Computed values

Crystal & Symmetry & System & Functional & Remark & Result \\
\hline
Zr5Si3N & P63/mcm & point defect Nb_{Zr} (8-fold site), 1/20 substitution & r2SCAN meta-GGA & - & density of states within about 0.4 eV of the Fermi level 0.375 states/eV per atom \\
RuAl2 & I4/mmm & Pd substituting for Al, 1 in 18 & r2SCAN meta-GGA & doubtful & substitution energy 0.85 eV \\
Ni7Pt5 & C2/m & point defect Cu_{Ni} (site 2 of 3), 1/21 substitution & r2SCAN meta-GGA & - & density of states within about 0.4 eV of the Fermi level 0.955 states/eV per atom; spin polarisation near the Fermi level -59.39 %; net spin moment of the cell 21.81 μB; largest spin moment on one atom 1.005 μB \\
Mo2Nb4SiGe3 & Amm2 & - & r2SCAN meta-GGA & - & transverse speed of sound in a polycrystal 3.621 km/s; elastic Debye temperature 476.1 K \\
Sn2GeSi & P63mc & point defect In_{Sn} (next to 1 Ge and 3 Sn), 1/16 substitution & HSE06 hybrid DFT & doubtful & density of states within about 0.4 eV of the Fermi level 0.119 states/eV per atom \\
Ni3Pt2Co2 & R3m & point defect Ag_{Ni} (site 2 of 3), 8.33% Ag doping & DFT (PBEsol) & - & density of states within about 0.4 eV of the Fermi level 1.169 states/eV per atom; spin polarisation near the Fermi level -63.35 %; net spin moment of the cell 23.41 μB; largest spin moment on one atom 1.863 μB \\
Ba4SiGe3N8 & P-4 & - & PBEsol+D3(BJ) & - & mean electron mass 0.92 m_e \\
Pt8Ag & I4/mmm & neutral B interstitial, 27-atom cell & r2SCAN meta-GGA & - & density of states within about 0.4 eV of the Fermi level 0.986 states/eV per atom \\